fluorinated α-Al2O3(0001) [15.3 bridging F nm⁻², 2.9 O nm⁻² → 2 F each], reaction O(surface) + 2 HF(g) → 2 F(surface) + H2O(g), 1.37 nm² cell; HSE06//r²SCAN+rVV10 (remark: not checked against measurements; a rebuilt layer, which a real surface needn't reach); mean reaction energy (from zero up to this coverage) -0.43 eV; mean reaction energy (from 2.2 per nm² up to this coverage) -0.16 eV
CHCHCHCHC(ads) → CHCCHCHC(ads) + H(ads) on Al-terminated θ-phase CuAl2(001); RPBE//rev-vdW-DF2 (remark: not checked against measurements); reaction energy (each species adsorbed separately) -0.18 eV